## Cr$_{9}$Li$_{2}$Si$_{16}$ (C2, monoclinic), middle dopant–dopant configuration
DFT (PBEsol) results
remark: doubtful
pair interaction energy E$_{int}$ (negative values indicate attraction): 0.422 eV

## Ba4Mg2AsO5 (C2), close pair
DFT-LDA results
remark: doubtful: it includes the strain energy of another functional's geometry
pair interaction energy E$_{int}$ (negative values indicate attraction): -3.755 eV

## HfNb$_{5}$Mn$_{4}$Ru$_{2}$ (I4mm, tetragonal), two solute atoms near each other
HSE06 hybrid DFT results
remark: doubtful: it includes the strain energy of another functional's geometry
pair interaction energy E$_{int}$ (negative values indicate attraction): -0.238 eV

## Mg$_{5}$Pt$_{20}$Zn$_{13}$Sn$_{2}$ (I4, tetragonal), two solute atoms near each other
r²SCAN+D3(BJ)-ATM results
remark: doubtful
pair interaction energy E$_{int}$ (negative values indicate attraction): 0.271 eV

## Nb$_{2}$Si$_{25}$C$_{27}$ (Imm2, orthorhombic), two solute atoms near each other
MS-B86bl results
remark: doubtful: it includes the strain energy of another functional's geometry
pair interaction energy E$_{int}$ (negative values indicate attraction): -0.591 eV

## Nb9Bi2S16 (Cm), middle pair
SevenNet-0 (machine-learned potential) results
remark: doubtful: it includes the strain energy of another functional's geometry
pair interaction energy E$_{int}$ (negative values indicate attraction): -0.006 eV

## Ca$_{7}$Mg$_{2}$SN$_{5}$ (P1, triclinic), large pair separation
DFT (PBEsol) results
remark: doubtful: the cells may differ in a second way, such as a distortion that only some of them made, so their differences needn't come from the stated change
pair interaction energy E$_{int}$ (negative values indicate attraction): 0.079 eV

## Y3CuSnSeS6 (P1), close pair
DFT (PBEsol) results
pair interaction energy E$_{int}$ (negative values indicate attraction): -0.174 eV

## Hf$_{7}$Nb$_{12}$Mo$_{2}$W$_{7}$C$_{21}$ (P1, triclinic), middle dopant–dopant configuration
PET-OMAD-S (machine-learned potential) results
remark: doubtful: the cells may differ in a second way, such as a distortion that only some of them made, so their differences needn't come from the stated change
pair interaction energy E$_{int}$ (negative values indicate attraction): 0.641 eV

## W2Mo2Si6GeC9 (Cm), far pair
DFT (PBEsol) results
remark: doubtful: the reference from which the result counts may be unsound
pair interaction energy E$_{int}$ (negative values indicate attraction): -0.052 eV

## Li$_{17}$CoO$_{18}$ (Cm, monoclinic), two solute atoms near each other
WC results
remark: doubtful: it includes the strain energy of another functional's geometry
pair interaction energy E$_{int}$ (negative values indicate attraction): -4.254 eV

## Bi$_{8}$Se$_{5}$Cl (R-3m, rhombohedral), large pair separation
DFT-LDA results
remark: doubtful: it includes the strain energy of another functional's geometry
pair interaction energy E$_{int}$ (negative values indicate attraction): 0.247 eV